Computed values

| formula | functional | remark | σ over sites of the lowest single-hop barrier for vacancy migration, charge 0 [eV] |
|---|---|---|---|
| vacant O site in amorphous Sn–Zn oxide (Sn:Zn = 2:1) | DD-PBE0 | a learned potential made the glass; not checked against measurements; only 4 of 12 sites gave a value; in r2SCAN it would probably ionise first at most sites; a larger cell would probably lower r2SCAN's barrier at most sites | 0.60 |